Calculated properties

Task: estimate the r2SCAN result for Si: silicon with 2 B added and 3 Si removed, in charge state −2, structure c65a17.
Answer: energy relative to the starting structure -0.26 eV